Computed values

PBEsol gives Pb4Rb3CsI12 in Pm, No. 6 a mean bond length at the Cs site for 9-fold coordination of 3.927 Å and a mean bond length at the Rb site for 9-fold coordination of 3.852 Å.